| formula | symmetry | case | method | remark | result |
|---|---|---|---|---|---|
| ZrMoW | Imma | - | LAK | - | electronic DOS in a window of about ±0.2 eV centered on the Fermi energy 0.437 states/eV per atom |
| Sc$_3$CoIn | P6$_3$/mmc | -0.8% uniaxial strain along [1-100] | r²SCAN-L | - | electronic DOS in a window of about ±0.2 eV centered on the Fermi energy 0.944 states/eV per atom |
| InGa$_4$P$_2$Bi$_3$ | Imm2 | - | v2-sregTM | - | electronic DOS in a window of about ±0.2 eV centered on the Fermi energy 0.090 states/eV per atom |
| Si2CGe | Pmc21 | - | SCAN | - | electronic DOS in a window of about ±0.2 eV centered on the Fermi energy 0.066 states/eV per atom |
| SrAg5 | F-43m | - | DFT (PBEsol) | - | electronic DOS in a window of about ±0.2 eV centered on the Fermi energy 0.501 states/eV per atom; arithmetic mean of the Voigt and Reuss shear moduli 19.60 GPa; Young's modulus (Voigt–Reuss–Hill average) 54.24 GPa; elastic stiffness constant C$_{11}$ 99.58 GPa; elastic stiffness constant C$_{12}$ 66.92 GPa; elastic stiffness constant C$_{44}$ 22.14 GPa |
| LaSiBi2 | P4/mmm | - | r²SCAN+rVV10 | doubtful | electronic DOS in a window of about ±0.2 eV centered on the Fermi energy 0.621 states/eV per atom; mean Fermi velocity ⟨v$_F$⟩ 6.941 10⁵ m/s |
| TaNbPt$_8$ | Cmmm | - | rMS-RPBEl | doubtful: the average over energy may be far from the value at the Fermi level itself, and can even change the other way | electronic DOS in a window of about ±0.2 eV centered on the Fermi energy 1.160 states/eV per atom |
| PdAu$_3$Sn$_6$ | P3m1 | -2.4% biaxial strain in the (0001) plane, other dimensions held | r²SCAN+rVV10 | doubtful: the average over energy may be far from the value at the Fermi level itself, and can even change the other way | electronic DOS in a window of about ±0.2 eV centered on the Fermi energy 0.380 states/eV per atom |
| Nb2RuMo | P4/mmm | - | TASK | - | electronic DOS in a window of about ±0.2 eV centered on the Fermi energy 0.400 states/eV per atom; mean Fermi velocity ⟨v$_F$⟩ 4.408 10⁵ m/s |
| Pt$_3$S$_2$Se$_2$Te$_2$ | P3m1 | +3% uniaxial strain along [11-20], other dimensions held | r²SCAN+rVV10 | doubtful: the k-mesh, or the interpolation on it, may be too coarse | electronic DOS in a window of about ±0.2 eV centered on the Fermi energy 0.232 states/eV per atom |
| YPtPO | P4/nmm | - | mBEEF | - | electronic DOS in a window of about ±0.2 eV centered on the Fermi energy 0.349 states/eV per atom |
| BaCo$_2$Ge | P6$_3$/mmc | at 3 GPa | DFT-LDA | - | electronic DOS in a window of about ±0.2 eV centered on the Fermi energy 1.241 states/eV per atom; spin polarization near the Fermi level -43.67 %; maximum site-projected spin moment 0.472 Bohr magnetons |
| Ti$_2$MnFeIr$_2$Al$_2$ | P-4m2 | on the lattice of Hf2MnFeIr2Al2 | HSE06 hybrid DFT | - | electronic DOS in a window of about ±0.2 eV centered on the Fermi energy 0.290 states/eV per atom; spin polarization near the Fermi level 92.18 %; maximum site-projected spin moment 4.236 Bohr magnetons |
| δ-TaNi$_3$ | - | - | HSE06 hybrid DFT | - | electronic DOS in a window of about ±0.2 eV centered on the Fermi energy 0.386 states/eV per atom |
| PbCd$_2$SnS$_4$ | Pmmm | - | optPBE-vdW | - | electronic DOS in a window of about ±0.2 eV centered on the Fermi energy 0.165 states/eV per atom |
| RuCu$_2$Pt$_2$Pd$_4$ | Imm2 | - | mBEEF | - | electronic DOS in a window of about ±0.2 eV centered on the Fermi energy 0.759 states/eV per atom; spin polarization near the Fermi level 6.16 %; maximum site-projected spin moment 1.993 Bohr magnetons |
| AlRu$_2$MoN$_4$ | P3m1 | on the lattice of CrRu2MoN4 | DFT (PBEsol) | - | electronic DOS in a window of about ±0.2 eV centered on the Fermi energy 0.588 states/eV per atom |
| Mn2CoAuSb2 | P-4m2 | - | DFT-LDA | - | electronic DOS in a window of about ±0.2 eV centered on the Fermi energy 0.283 states/eV per atom; spin polarization near the Fermi level 95.70 %; maximum site-projected spin moment 3.480 Bohr magnetons |
| Sr$_3$PtAl$_2$InGe$_2$ | Amm2 | - | DFT-LDA | - | electronic DOS in a window of about ±0.2 eV centered on the Fermi energy 0.408 states/eV per atom |
| CaCu$_4$In$_2$Sn | R-3m | on the lattice of CaPd4In2Sn | HSE03 | - | electronic DOS in a window of about ±0.2 eV centered on the Fermi energy 0.358 states/eV per atom |
| RbGeTe$_2$ | I4/mcm | - | optB86b-vdW | - | electronic DOS in a window of about ±0.2 eV centered on the Fermi energy 0.311 states/eV per atom |
| PtTaF$_6$ | C2/m | -3.6% biaxial strain in the (100) plane | rev-vdW-DF2 | - | electronic DOS in a window of about ±0.2 eV centered on the Fermi energy 0.507 states/eV per atom; ΔE vs. the undeformed cell 5.279 meV per atom; mean in-plane stress σ$_∥$ (positive = tensile) -1.428 GPa |
| Cr$_4$Al$_3$ | I4/mmm | +1.6% biaxial strain in the (001) plane, other dimensions held | r2SCAN meta-GGA | doubtful | electronic DOS in a window of about ±0.2 eV centered on the Fermi energy 0.357 states/eV per atom; spin polarization near the Fermi level 55.62 %; maximum site-projected spin moment 2.410 Bohr magnetons; ΔE vs. the undeformed cell 43.49 meV per atom; mean in-plane stress σ$_∥$ (positive = tensile) 5.890 GPa |
| UAg$_2$Si$_2$ | I4/mmm | - | optB88-vdW | - | electronic DOS in a window of about ±0.2 eV centered on the Fermi energy 1.280 states/eV per atom; spin polarization near the Fermi level 73.79 %; maximum site-projected spin moment 2.377 Bohr magnetons |